Within r2SCAN meta-GGA, a BC8 C(001) slab (4.5 Å film, hydrogen-capped) is found to have an electron affinity (EA) of 0.74 eV.

an AgCuClBr(11-20) slab in P3m1 (6.0 Å film) was studied in DFT (PBEsol), where its ionization potential equals 5.61 eV.